Computed values

r²SCAN run on Ruddlesden-Popper Ba2SnO4 in I4/mmm finished: static relative permittivity = 17.4
r²SCAN run on ZnInPS in R3m finished: static relative permittivity = 11.1